Within r²SCAN, Tb2O2Se (P-3m1) is found to have a κ_lat along the a axis at 300 K from the phonon Boltzmann equation in r2SCAN of 17.46 W/m-K, a phonon thermal conductivity along b at 300 K from r²SCAN Boltzmann transport calculations of 17.46 W/m-K, a κph ∥ c (300 K, BTE, r2SCAN) of 10.62 W/m-K, a cutoff MFP giving half of the total lattice thermal conductivity at 300 K by the BTE with the r2SCAN meta-GGA of 45.9 nm, an average LTC at 300 K excluding isotope scattering, from r2SCAN Boltzmann transport calculations of 15.55 W/m-K and a four-phonon contribution to the total scattering rate of heat-carrying phonons at 300 K (BTE, r2SCAN) of 6.0 %.

Ba2GeAs2 (P21/c) was studied in r²SCAN+rVV10, where its κ_lat along the a axis at 300 K from the phonon Boltzmann equation in r2SCAN equals 1.68 W/m-K, its phonon thermal conductivity along b at 300 K from r²SCAN Boltzmann transport calculations equals 1.79 W/m-K, its κph ∥ c (300 K, BTE, r2SCAN) equals 1.78 W/m-K, its cutoff MFP giving half of the total lattice thermal conductivity at 300 K by the BTE with the r2SCAN meta-GGA equals 29.8 nm, its average LTC at 300 K excluding isotope scattering, from r2SCAN Boltzmann transport calculations equals 1.78 W/m-K and its four-phonon contribution to the total scattering rate of heat-carrying phonons at 300 K (BTE, r2SCAN) equals 5.2 %.

Within r²SCAN, Cs₂CdTe₂ (Ibam) is found to have a κ_lat along the a axis at 300 K from the phonon Boltzmann equation in r2SCAN of 0.44 W/m-K, a phonon thermal conductivity along b at 300 K from r²SCAN Boltzmann transport calculations of 0.36 W/m-K, a κph ∥ c (300 K, BTE, r2SCAN) of 0.80 W/m-K, a cutoff MFP giving half of the total lattice thermal conductivity at 300 K by the BTE with the r2SCAN meta-GGA of 13.3 nm, an average LTC at 300 K excluding isotope scattering, from r2SCAN Boltzmann transport calculations of 0.54 W/m-K and a four-phonon contribution to the total scattering rate of heat-carrying phonons at 300 K (BTE, r2SCAN) of 13.1 %.

Within r²SCAN, SrB₂S₄ (P2₁/c) is found to have a κ_lat along the a axis at 300 K from the phonon Boltzmann equation in r2SCAN of 1.79 W/m-K, a phonon thermal conductivity along b at 300 K from r²SCAN Boltzmann transport calculations of 2.04 W/m-K, a κph ∥ c (300 K, BTE, r2SCAN) of 2.85 W/m-K, a cutoff MFP giving half of the total lattice thermal conductivity at 300 K by the BTE with the r2SCAN meta-GGA of 17.5 nm, an average LTC at 300 K excluding isotope scattering, from r2SCAN Boltzmann transport calculations of 2.16 W/m-K and a four-phonon contribution to the total scattering rate of heat-carrying phonons at 300 K (BTE, r2SCAN) of 8.3 %.

Within r²SCAN+rVV10, SrMg₂Bi₂ (P3̄m1) is found to have a κ_lat along the a axis at 300 K from the phonon Boltzmann equation in r2SCAN of 5.71 W/m-K, a phonon thermal conductivity along b at 300 K from r²SCAN Boltzmann transport calculations of 5.71 W/m-K, a κph ∥ c (300 K, BTE, r2SCAN) of 5.58 W/m-K, a cutoff MFP giving half of the total lattice thermal conductivity at 300 K by the BTE with the r2SCAN meta-GGA of 43.0 nm, an average LTC at 300 K excluding isotope scattering, from r2SCAN Boltzmann transport calculations of 5.71 W/m-K and a four-phonon contribution to the total scattering rate of heat-carrying phonons at 300 K (BTE, r2SCAN) of 11.9 %.

Within r²SCAN, Cd₅SeS₄ (R3m) is found to have a κ_lat along the a axis at 300 K from the phonon Boltzmann equation in r2SCAN of 8.48 W/m-K, a phonon thermal conductivity along b at 300 K from r²SCAN Boltzmann transport calculations of 8.48 W/m-K, a κph ∥ c (300 K, BTE, r2SCAN) of 7.33 W/m-K, a cutoff MFP giving half of the total lattice thermal conductivity at 300 K by the BTE with the r2SCAN meta-GGA of 133.0 nm, an average LTC at 300 K excluding isotope scattering, from r2SCAN Boltzmann transport calculations of 8.35 W/m-K and a four-phonon contribution to the total scattering rate of heat-carrying phonons at 300 K (BTE, r2SCAN) of 31.9 %.

Hg₂CdZnS₄ (I4̄2m) was studied in r²SCAN+rVV10, where its κ_lat along the a axis at 300 K from the phonon Boltzmann equation in r2SCAN equals 1.23 W/m-K, its phonon thermal conductivity along b at 300 K from r²SCAN Boltzmann transport calculations equals 1.23 W/m-K, its κph ∥ c (300 K, BTE, r2SCAN) equals 0.67 W/m-K, its cutoff MFP giving half of the total lattice thermal conductivity at 300 K by the BTE with the r2SCAN meta-GGA equals 6.6 nm, its average LTC at 300 K excluding isotope scattering, from r2SCAN Boltzmann transport calculations equals 1.06 W/m-K and its four-phonon contribution to the total scattering rate of heat-carrying phonons at 300 K (BTE, r2SCAN) equals 39.0 %.

rhombohedral aluminum carbide (R3̄m) was studied in r²SCAN+rVV10, where its κ_lat along the a axis at 300 K from the phonon Boltzmann equation in r2SCAN equals 29.50 W/m-K, its phonon thermal conductivity along b at 300 K from r²SCAN Boltzmann transport calculations equals 29.50 W/m-K, its κph ∥ c (300 K, BTE, r2SCAN) equals 28.79 W/m-K, its cutoff MFP giving half of the total lattice thermal conductivity at 300 K by the BTE with the r2SCAN meta-GGA equals 56.3 nm, its average LTC at 300 K excluding isotope scattering, from r2SCAN Boltzmann transport calculations equals 29.32 W/m-K and its four-phonon contribution to the total scattering rate of heat-carrying phonons at 300 K (BTE, r2SCAN) equals 4.0 %.